DFT results

Ra2CeOsO6 (P63/mmc); DFT-r2SCAN; magnetic moment per atom 0.00 Bohr magnetons per atom
K4Ga2O3(O2)2 (P-1); DFT-r2SCAN; formation energy from the elements -1.52 eV/atom
MgZn3(NH2)4F4 (P1); DFT-HSE06; computed electronic band gap 4.98 eV
Ca2MgTeSe2 (150) surface (Immm); r²SCAN+rVV10; E_surf 0.56 J/m^2
Ni3Th9O16 (P-3m1); DFT-r2SCAN; mean atomic volume 14.9 Å³/atom
Ca2Ta2C3 (31-1) surface (C2/m); DFT-r2SCAN; work function 2.81 eV
Li3CaMgPN4 (010) surface (P2_1/m); DFT-r2SCAN; E_surf 1.07 J/m^2
Nb4IrB4 (Immm); DFT-r2SCAN (remark: the magnetic order is undecided); highest magnetic moment on any atom 0.18 Bohr magnetons; saturation magnetization 0.03 T; magnitude of the spin polarization at the Fermi level 16 %; E(lowest non-FM order) − E(FM) 0.0 meV per magnetic atom
CaBiMgO2(AsO4) (Pnma); DFT-HSE06; computed E_g^dir 4.74 eV
Ti3Re2O10 (P4_2/mnm); r²SCAN+U; highest magnetic moment on any atom 0.92 Bohr magnetons; saturation magnetization 0.00 T; E(lowest non-FM order) − E(FM) -186 meV per magnetic atom
Ti2Ta2AlC3 (R-3m); DFT-r2SCAN; magnetic moment per atom 0.00 Bohr magnetons per atom
GaNbO4 (C2/m); DFT-HSE06 (remark: without LO-TO splitting); top zone-centre optical mode 937 1/cm
SrThO3 (R3c); DFT-r2SCAN; modulus of elasticity in shear 49 GPa; modulus of elasticity in tension 128 GPa
Nd3TaN4 (C2/c); DFT-r2SCAN; modulus of elasticity in shear 94 GPa; modulus of elasticity in tension 236 GPa
TcSn15Ge8Si7Te (P1); DFT-r2SCAN; highest magnetic moment on any atom 0.57 Bohr magnetons; saturation magnetization 0.00 T; magnitude of the spin polarization at the Fermi level 0.00 %; E(lowest non-FM order) − E(FM) -7 meV per magnetic atom
Ba2BiScO6 (Fm-3m); DFT-PBEsol; B_0 136 GPa
PdCO3 (P2_1/m); HSE06+D3; mean atomic volume 11.8 Å³/atom
Gd3AlO (221) surface (Pm-3m); DFT-r2SCAN; work function 3.14 eV
Mg23AuW7ReO48 (P1); r²SCANh; mean atomic volume 10.2 Å³/atom
Sr4PtBO3N (P4/nmm); DFT (LDA); B_0 117 GPa
La2TaN2S2 (I4/mmm), face: (0 0 1); DFT-r2SCAN; Wulff-shape surface energy Σγ_hkl A_hkl/ΣA_hkl 0.72 J/m^2; fractional area of the dominant set of symmetry-equivalent faces on the Wulff polyhedron 57 %; flatness of the Wulff polyhedron 2.71; elongation of the equilibrium crystal habit 1; sphericity of the equilibrium crystal shape 0.77; formation energy E_f of 5 nm NPs -1.877 eV/atom
V5B6 (116) surface (I4_1/amd); DFT-r2SCAN; E_surf 3.24 J/m^2
LiHg2InS4 (Pmn2_1); r²SCAN+rVV10; magnetic moment per atom 0.00 Bohr magnetons per atom
MnHf2O5 (Cmcm); DFT-HSE06; highest magnetic moment on any atom 4.14 Bohr magnetons; saturation magnetization 0.00 T; E(lowest non-FM order) − E(FM) -8 meV per magnetic atom
Sr2Ag2O5 (P42/m); DFT-HSE06; computed electronic band gap 0.00 eV
KBa2NbO4(O2) (Pnma); DFT-HSE06; computed electronic band gap 3.90 eV
FeGa (Pnma); DFT-r2SCAN; crystal density 8.00 g/cm3; energy above the lowest-energy combination of other phases 86 meV atom⁻¹; E_coh per atom 3.79 eV/atom; N(E_F) 0.50 per eV per atom
PbFe6(SO4)4(OH)12 (R-3m); r²SCAN+U+rVV10; lowest antisite pair formation energy 3.58 eV
Zn2Ta2O7 (C2/c); r²SCANh; computed E_g^dir 4.50 eV; crystal density 7.29 g/cm3
Hf2(BO4)(PO4) (I-4); DFT-r2SCAN; formation energy from the elements -3.00 eV/atom
Ti10Ga3PbSnC6 (P3m1); DFT-PBEsol; mean atomic volume 13.6 Å³/atom
LaPd (Cmcm); DFT-r2SCAN; formation energy from the elements -0.84 eV/atom [observed: formation enthalpy = -150 kJ/mol, or -0.79 eV/atom (298 K, high temperature calorimetry)]